Calculated properties

Nb3AsSe3 (space group P63/m); DFT-r2SCAN; ⟨V_Bader⟩(Nb): 14.3 Å³; ⟨V_Bader⟩(As): 21.3 Å³; ⟨V_Bader⟩(Se): 27.1 Å³
lanthanum gallium germanide (La2Ga3Ge) (space group Pmm2, no. 25); DFT-r2SCAN; ⟨V_Bader⟩(La): 24.1 Å³; ⟨V_Bader⟩(Ga): 22.4 Å³; ⟨V_Bader⟩(Ge): 25.5 Å³
Zr3MnIr2 (space group P4/mmm); DFT-r2SCAN; ⟨V_Bader⟩(Zr): 14.1 Å³; ⟨V_Bader⟩(Mn): 19.4 Å³; ⟨V_Bader⟩(Ir): 23.5 Å³
francium rubidium hydride (FrRb2H3) (space group P-3m1, no. 164); r2SCAN+rVV10; ⟨V_Bader⟩(Fr): 45.1 Å³; ⟨V_Bader⟩(Rb): 32.1 Å³; ⟨V_Bader⟩(H): 20.4 Å³
intermetallic TiTaSn (space group I4/mmm, no. 139); DFT-r2SCAN; ⟨V_Bader⟩(Ti): 12.4 Å³; ⟨V_Bader⟩(Ta): 18.5 Å³; ⟨V_Bader⟩(Sn): 27.5 Å³
InGa4 (space group Fmmm); DFT-r2SCAN; ⟨V_Bader⟩(In): 22.9 Å³; ⟨V_Bader⟩(Ga): 18.8 Å³
intermetallic Ca2Ni3Sn5 (space group Ibam, no. 72); DFT-r2SCAN; ⟨V_Bader⟩(Ca): 14.5 Å³; ⟨V_Bader⟩(Ni): 17.4 Å³; ⟨V_Bader⟩(Sn): 25.8 Å³
mercury iron bromide (HgFeBr4) (space group P-42c, no. 112); r2SCAN+U+rVV10; ⟨V_Bader⟩(Hg): 26.0 Å³; ⟨V_Bader⟩(Fe): 14.4 Å³; ⟨V_Bader⟩(Br): 37.2 Å³
AuO (space group C2/m); r2SCAN+rVV10; ⟨V_Bader⟩(Au): 19.1 Å³; ⟨V_Bader⟩(O): 10.7 Å³
GdGeSbO6 (space group P312, no. 149); DFT-r2SCAN; ⟨V_Bader⟩(Gd): 15.0 Å³; ⟨V_Bader⟩(Ge): 6.1 Å³; ⟨V_Bader⟩(Sb): 8.8 Å³; ⟨V_Bader⟩(O): 13.7 Å³
intermetallic SrIn3Sn (space group Cmcm, no. 63); DFT-r2SCAN; ⟨V_Bader⟩(Sr): 23.7 Å³; ⟨V_Bader⟩(In): 30.8 Å³; ⟨V_Bader⟩(Sn): 35.1 Å³
intermetallic CaYZn4 (space group Immm, no. 71); DFT-r2SCAN; ⟨V_Bader⟩(Ca): 14.1 Å³; ⟨V_Bader⟩(Y): 16.9 Å³; ⟨V_Bader⟩(Zn): 23.1 Å³
intermetallic Zr5MnBi3 (space group P-62m, no. 189); DFT-r2SCAN; ⟨V_Bader⟩(Zr): 17.7 Å³; ⟨V_Bader⟩(Mn): 19.5 Å³; ⟨V_Bader⟩(Bi): 30.9 Å³
ZnCoF4 (space group P21/c); r2SCAN+U; ⟨V_Bader⟩(Zn): 8.6 Å³; ⟨V_Bader⟩(Co): 9.3 Å³; ⟨V_Bader⟩(F): 13.0 Å³
ScZr2Ni4Si4 (space group Immm); DFT-r2SCAN; ⟨V_Bader⟩(Sc): 10.9 Å³; ⟨V_Bader⟩(Zr): 12.9 Å³; ⟨V_Bader⟩(Ni): 13.3 Å³; ⟨V_Bader⟩(Si): 16.6 Å³
TlRuF5 (space group C2/c); DFT-r2SCAN; ⟨V_Bader⟩(Tl): 28.5 Å³; ⟨V_Bader⟩(Ru): 10.7 Å³; ⟨V_Bader⟩(F): 14.9 Å³